Computed values

TiIrRhZn (F-43m) / r²SCAN (remark: doubtful: the average over energy may be far from the value at the Fermi level itself, and can even change the other way) / density of states N(E) averaged over approximately EF ± 0.4 eV 0.229 states/eV per atom
RhSiS (P2_1/c) / r²SCAN / density of states N(E) averaged over approximately EF ± 0.4 eV 0.181 states/eV per atom
Ni3HgAlGa (Pmmm), (1+1) SL / v2-sregTM / density of states N(E) averaged over approximately EF ± 0.4 eV 0.477 states/eV per atom
MoV4 (I4/m) / r²SCAN / density of states N(E) averaged over approximately EF ± 0.4 eV 1.296 states/eV per atom
Pt2Ni (I4/mmm) / WC / density of states N(E) averaged over approximately EF ± 0.4 eV 1.441 states/eV per atom / electron spin polarization in an energy window around EF -27.76 % / largest local spin magnetic moment μ_spin 0.782 Bohr magnetons
CoNiGa2 (P4/mmm), (1+1) SL / HSE06 / density of states N(E) averaged over approximately EF ± 0.4 eV 0.219 states/eV per atom
Lu2NAs (R-3m) / r²SCAN / density of states N(E) averaged over approximately EF ± 0.4 eV 0.146 states/eV per atom
Ti6InSn (Pmm2), (1+1) SL / PBEsol / density of states N(E) averaged over approximately EF ± 0.4 eV 1.110 states/eV per atom
Sc8FeRuCo2 (P2_12_12), (2+2) SL / r²SCAN / density of states N(E) averaged over approximately EF ± 0.4 eV 0.969 states/eV per atom
BaSrCuO3 (Pmmm), (1+1) SL / PBEsol / density of states N(E) averaged over approximately EF ± 0.4 eV 0.125 states/eV per atom / electron spin polarization in an energy window around EF 7.25 %
Ti4PdCu (Cmmm) / r²SCAN / density of states N(E) averaged over approximately EF ± 0.4 eV 0.668 states/eV per atom
Hg4SrBi2 (R-3m) / HSE06 / density of states N(E) averaged over approximately EF ± 0.4 eV 0.286 states/eV per atom
HfTiGe (P4/mbm), (1+1) SL / r²SCAN-L (remark: doubtful: the average over energy may be far from the value at the Fermi level itself, and can even change the other way) / density of states N(E) averaged over approximately EF ± 0.4 eV 0.534 states/eV per atom
Hf2Zr2S7Te (Cm) / SCAN+rVV10 / density of states N(E) averaged over approximately EF ± 0.4 eV 0.148 states/eV per atom
Zn2Pb2PBi2Sb (P1) / r²SCAN / density of states N(E) averaged over approximately EF ± 0.4 eV 0.187 states/eV per atom
MgCdTeSe (Cm), (2+2) SL / AM05 / density of states N(E) averaged over approximately EF ± 0.4 eV 0.123 states/eV per atom
Hf2RuRh (P4/mmm), (4+4) SL / MS-PBEl (remark: doubtful: the cells may differ in a second way, such as a distortion that only some of them made, so their differences needn't come from the stated change) / density of states N(E) averaged over approximately EF ± 0.4 eV 0.549 states/eV per atom
Zr2Ir4SnSi (Amm2), 1 + 1 superlattice / PBEsol / density of states N(E) averaged over approximately EF ± 0.4 eV 0.581 states/eV per atom
Ti4GaCuZn6 (P2/m), (1+1) SL / HSE06 / density of states N(E) averaged over approximately EF ± 0.4 eV 0.338 states/eV per atom / electron spin polarization in an energy window around EF 6.74 % / largest local spin magnetic moment μ_spin 1.275 Bohr magnetons
AgF2 (Immm) / LDA / density of states N(E) averaged over approximately EF ± 0.4 eV 0.842 states/eV per atom
LiYCu2P2 (P-3m1) / SCAN / density of states N(E) averaged over approximately EF ± 0.4 eV 0.072 states/eV per atom
NiAs-type IrSn (P6_3/mmc) / WC / density of states N(E) averaged over approximately EF ± 0.4 eV 0.443 states/eV per atom
CaLaCu2Si2Ge2 (Amm2), (1+1) SL / r²SCAN / density of states N(E) averaged over approximately EF ± 0.4 eV 0.303 states/eV per atom
Zr2Mn2Zn6CuHg (R3m), 1 + 1 superlattice / AM05 / density of states N(E) averaged over approximately EF ± 0.4 eV 0.559 states/eV per atom / electron spin polarization in an energy window around EF -79.38 % / largest local spin magnetic moment μ_spin 2.565 Bohr magnetons
Ca2Rh2SiGeN2 (P2_1/m), (2+2) SL / HISS / density of states N(E) averaged over approximately EF ± 0.4 eV 0.124 states/eV per atom
ScInTeSe (Pm), (1+1) SL / r²SCAN / density of states N(E) averaged over approximately EF ± 0.4 eV 0.475 states/eV per atom
hcp Sn (P63/mmc) / LDA / density of states N(E) averaged over approximately EF ± 0.4 eV 0.518 states/eV per atom
ZrCuSiP (P4/nmm) / MS0 / density of states N(E) averaged over approximately EF ± 0.4 eV 0.169 states/eV per atom
In4TeS (C2/m), (2+2) SL / PBEsol / density of states N(E) averaged over approximately EF ± 0.4 eV 0.332 states/eV per atom
TiNbPd4Al2 (P-3m1), (2+2) SL / LDA / density of states N(E) averaged over approximately EF ± 0.4 eV 0.638 states/eV per atom
L12 Ag3In / WC / density of states N(E) averaged over approximately EF ± 0.4 eV 0.306 states/eV per atom
AlGaTe2 (P4/mmm), 3 + 3 superlattice / LDA / density of states N(E) averaged over approximately EF ± 0.4 eV 0.423 states/eV per atom